Calculated properties

HSE06 on r²SCAN geometries predicts that an ordered alloy formed by replacing 1 out of every 4 Ga atoms with Sc in GaN (P63mc, No. 186) (wurtzite structure, neutral Ga3ScN4 cell of symmetry P3m1, Sc fills whole (0001) planes, in shear on (10-10) along [-12-10], other stresses relaxed) (remark: a metastable form, as the cell has a lower one with no load; on a coarse k-mesh that may miss the band edges) has a band gap at the r2SCAN peak stress (highest occupied to lowest unoccupied level, zero if the solute adds carriers) of 2.57 eV. DFT (r2SCAN) gives SiC (P63mc, No. 186) (wurtzite structure, in shear on (10-10) along [-12-10], other stresses relaxed) (remark: on a coarse k-mesh that may miss the band edges) a band gap at the r2SCAN maximum stress of 0.00 eV. DFT (r2SCAN) predicts that AlAs (F-43m) (under a constant hydrostatic pressure of 8 GPa, in tension along [100], other stresses relaxed, stress and strain counted from the hydrostatic state) (remark: on a k-mesh that may miss the band edges) has a calculated band gap at 12.5% tensile strain of 1.09 eV, a calculated band gap at 15% tensile strain of 0.96 eV, a calculated band gap at 17.5% tensile strain of 0.84 eV and a calculated band gap at 20% tensile strain of 0.71 eV. DFT (r2SCAN) predicts that decohesion between adjacent (310) planes in Si (Fd-3m, No. 227) (a cut that shares one atomic plane's atoms between the two sides) (remark: this cut was chosen for its relaxed work, and a flat one may break fewer bonds; on a k-mesh that may miss the band edges) has a calculated band gap of the widely separated, unrelaxed cleaved halves of 0.00 eV. DFT (r2SCAN) predicts that decohesion between adjacent (111) planes in TiO2 (P42/mnm, No. 136) (rutile-type structure, a corrugated cut whose sides interlock by 0.24 Å, with O outermost on both sides) (remark: this cut was chosen for its relaxed work, and a flat one may break fewer bonds; on a k-mesh that may miss the band edges) has a calculated band-gap energy at an unrelaxed cleavage opening of 0.15 Å of 2.14 eV, a calculated band-gap energy at an unrelaxed cleavage opening of 0.3 Å of 1.97 eV, a calculated band-gap energy at an unrelaxed cleavage opening of 0.45 Å of 1.76 eV, a calculated band-gap energy at an unrelaxed cleavage opening of 0.52 Å of 1.68 eV, a calculated band-gap energy at an unrelaxed cleavage opening of 0.6 Å of 1.56 eV and a calculated band-gap energy at an unrelaxed cleavage opening of 0.8 Å of 1.32 eV. DFT (r2SCAN) gives decohesion between adjacent (100) planes in MgAl2O4 (Fd-3m, No. 227) (spinel structure, cut between atomic planes 0.90 Å apart, with O outermost on one side and Mg on the other) (remark: on a k-mesh that may miss the band edges) a calculated band-gap energy at an unrelaxed cleavage opening of 0.15 Å of 6.07 eV, a calculated band-gap energy at an unrelaxed cleavage opening of 0.3 Å of 5.78 eV, a calculated band-gap energy at an unrelaxed cleavage opening of 0.45 Å of 5.40 eV, a calculated band-gap energy at an unrelaxed cleavage opening of 0.6 Å of 4.96 eV, a calculated band-gap energy at an unrelaxed cleavage opening of 0.8 Å of 4.32 eV and a calculated band-gap energy at an unrelaxed cleavage opening of 1.05 Å of 3.51 eV. DFT (r2SCAN) predicts that cleavage through a sheet of Fe on Al sites in the (10-10) plane of AlN (P63mc) (wurtzite structure, 1.62 Fe per nm² or 1 per 4 primitive cells of the plane, neutral cell, cut between atomic planes 1.79 Å apart, with Al and N outermost on both sides) (remark: on a k-mesh that may miss the band edges) has a calculated band gap of the widely separated, unrelaxed cleaved halves of 1.02 eV. DFT (r2SCAN) predicts that GeTe (R3m, No. 160) (polar rhombohedral structure, in shear on (0001) along [-12-10], other stresses relaxed) (remark: on a k-mesh that may miss the band edges) has a calculated Eg at 0% strain in shear of 0.59 eV, a calculated Eg at 1.4% strain in shear of 0.58 eV, a calculated Eg at 3.5% strain in shear of 0.56 eV, a calculated Eg at 4.4% strain in shear of 0.56 eV, a calculated Eg at 5.2% strain in shear of 0.55 eV and a calculated Eg at 5.7% strain in shear of 0.56 eV. DFT (r2SCAN) predicts that decohesion between adjacent (100) planes in CdSe (F-43m, No. 216) (cut between atomic planes 1.53 Å apart, with Se outermost on one side and Cd on the other) (remark: on a k-mesh that may miss the band edges) has a calculated band-gap energy at an unrelaxed cleavage opening of 0.15 Å of 0.97 eV, a calculated band-gap energy at an unrelaxed cleavage opening of 0.3 Å of 0.86 eV, a calculated band-gap energy at an unrelaxed cleavage opening of 0.45 Å of 0.70 eV, a calculated band-gap energy at an unrelaxed cleavage opening of 0.6 Å of 0.49 eV, a calculated band-gap energy at an unrelaxed cleavage opening of 0.8 Å of 0.17 eV and a calculated band-gap energy at an unrelaxed cleavage opening of 0.97 Å of 0.00 eV. DFT (r2SCAN) predicts that ZnO (P63mc, No. 186) (wurtzite structure, in uniaxial strain normal to (11-20), lateral lattice held) (remark: on a k-mesh that may miss the band edges) has a calculated band gap at 0% tensile strain of 1.23 eV, a calculated band gap at 1.2% tensile strain of 1.21 eV, a calculated band gap at 3% tensile strain of 1.17 eV, a calculated band gap at 6% tensile strain of 1.10 eV, a calculated band gap at 9% tensile strain of 1.04 eV and a calculated band gap at 12% tensile strain of 0.97 eV. HSE06 on r²SCAN geometries gives BaF2 (Fm-3m, No. 225) (fluorite-type structure, in tension along [110], other stresses relaxed) (remark: past the first instability in r2SCAN; on a coarse k-mesh that may miss the band edges) a band gap at the r2SCAN maximum stress of 7.79 eV. HSE06 on r²SCAN geometries predicts that BaZrO3 (Pm-3m, No. 221) (cubic perovskite structure, in tension along [100], other stresses relaxed) (remark: past the first instability in r2SCAN; on a coarse k-mesh that may miss the band edges) has a band gap at the r2SCAN maximum stress of 4.10 eV.